Calculations on an added carbon atom in amorphous MoN (in a single cell, at the most stable site, nearest Mo atoms at 2.06, 2.12, 2.16, 2.18, 2.22, 2.31 Å) with DFT (r2SCAN) (remark: a most stable site has a host atom moved to another place, and a lower one may have been missed; a learned potential made the glass) yield a lowest of the three normal-mode frequencies of carbon in a rigid host of 397 cm-1, a C local vibrational mode (LVM) frequency (middle of three, fixed host) of 625 cm-1 and an ω_max of the three C vibrational modes in the frozen-host approximation of 692 cm-1.

With DFT (r2SCAN), we obtain for an added carbon atom in amorphous Ti42C17N41 (in one cell, at the highest saddle of the easiest endless path, with nearby atoms C 1.36, Ti 2.00, Ti 2.01, Ti 2.22 Å away) (remark: a learned potential made the glass; no mode is imaginary here, as the unstable one also moves the host) a lowest of the three normal-mode frequencies of carbon in a rigid host of 131 cm-1, a C local vibrational mode (LVM) frequency (middle of three, fixed host) of 576 cm-1 and an ω_max of the three C vibrational modes in the frozen-host approximation of 1054 cm-1.